## Ba2CaBi2 (Cmc21, no. 36)
HSE06 with spin–orbit coupling results
thermopower of the undoped material at 600 K assuming DOS-proportional scattering: -669 uV/K
thermopower of the undoped material at 900 K assuming DOS-proportional scattering: -481 uV/K

## CdZn4Te5 (P3m1)
r2SCAN with spin–orbit coupling results
thermopower of the undoped material at 600 K assuming DOS-proportional scattering: -916 uV/K
thermopower of the undoped material at 900 K assuming DOS-proportional scattering: -617 uV/K

## TiRuRhGa (F-43m, no. 216)
HSE06 with spin–orbit coupling results
thermopower of the undoped material at 300 K assuming DOS-proportional scattering: 188 uV/K
thermopower of the undoped material at 600 K assuming DOS-proportional scattering: 132 uV/K
thermopower of the undoped material at 900 K assuming DOS-proportional scattering: 112 uV/K

## CuAlTe2 (Pm, no. 6)
HSE06 with spin–orbit coupling results
thermopower of the undoped material at 900 K assuming DOS-proportional scattering: -3 uV/K

## Ba2BiInS5 (Cmc21, no. 36)
HSE06 with spin–orbit coupling results
thermopower of the undoped material at 900 K assuming DOS-proportional scattering: -314 uV/K

## As8Te9 (R-3m)
r2SCAN with spin–orbit coupling results
remark: The undoped crystal's own electrons and holes change the coefficient by 10 μV/K or more up to 10¹⁹ per cm³ at 300 K, up to 10²⁰ at 600 K and up to 10²⁰ at 900 K, and the second set's often at heavier doping and lower temperature too. Those values, of which some even have their sign reversed, hang on the overlap, and on giving electrons and holes the same relaxation time. r2SCAN can close a real gap. HSE06 gives these bands no gap
thermopower of the undoped material at 300 K assuming DOS-proportional scattering: 0 uV/K
thermopower of the undoped material at 600 K assuming DOS-proportional scattering: -9 uV/K
thermopower of the undoped material at 900 K assuming DOS-proportional scattering: -12 uV/K

## monoclinic SiAs (C2/m)
r2SCAN with spin–orbit coupling results
remark: The undoped crystal's own electrons and holes change the coefficient by 10 μV/K or more up to 10¹⁸ per cm³ at 900 K, and the second set's often at heavier doping and lower temperature too. Those values hang on the gap, and on giving electrons and holes the same relaxation time. r2SCAN usually makes a gap too narrow. HSE06 gives these bands a gap of 1.52 eV
thermopower of the undoped material at 900 K assuming DOS-proportional scattering: 16 uV/K

## SrCuNb2O6F (I-4m2)
HSE06 with spin–orbit coupling results
thermopower of the undoped material at 600 K assuming DOS-proportional scattering: -1123 uV/K

## SrYAgTe2S (Cmcm)
HSE06 with spin–orbit coupling results
thermopower of the undoped material at 600 K assuming DOS-proportional scattering: -287 uV/K

## Ag4CdGe2S7 (Cc, no. 9)
r2SCAN with spin–orbit coupling results
remark: The undoped crystal's own electrons and holes change the coefficient by 10 μV/K or more up to 10¹⁸ per cm³ at 900 K, and the second set's often at heavier doping and lower temperature too. Those values hang on the gap, and on giving electrons and holes the same relaxation time. r2SCAN usually makes a gap too narrow. HSE06 gives these bands a gap of 1.85 eV
thermopower of the undoped material at 600 K assuming DOS-proportional scattering: -917 uV/K

## Ca5P3F (P63/mcm, no. 193)
HSE06 with spin–orbit coupling results
thermopower of the undoped material at 900 K assuming DOS-proportional scattering: 736 uV/K

## LaAuSb2 (P4/nmm, no. 129)
HSE06 with spin–orbit coupling results
thermopower of the undoped material at 300 K assuming DOS-proportional scattering: -29 uV/K
thermopower of the undoped material at 600 K assuming DOS-proportional scattering: -46 uV/K

## cubic TiS2 (Fd-3m, no. 227)
HSE06 with spin–orbit coupling results
thermopower of the undoped material at 300 K assuming DOS-proportional scattering: -161 uV/K
thermopower of the undoped material at 600 K assuming DOS-proportional scattering: -123 uV/K
thermopower of the undoped material at 900 K assuming DOS-proportional scattering: -100 uV/K

## Sr3Rh8B6 (Fmmm, no. 69)
r2SCAN with spin–orbit coupling results
remark: The undoped crystal's own electrons and holes change the coefficient by 10 μV/K or more up to 10²¹ per cm³ at 300 K, up to 10²¹ at 600 K and up to 10²¹ at 900 K, and the second set's often at heavier doping and lower temperature too. Those values, of which some even have their sign reversed, hang on the overlap, and on giving electrons and holes the same relaxation time. r2SCAN can close a real gap
thermopower of the undoped material at 300 K assuming DOS-proportional scattering: -3 uV/K

## CaAl2Si2-type BaCd2As2
HSE06 with spin–orbit coupling results
thermopower of the undoped material at 600 K assuming DOS-proportional scattering: -644 uV/K
thermopower of the undoped material at 900 K assuming DOS-proportional scattering: -446 uV/K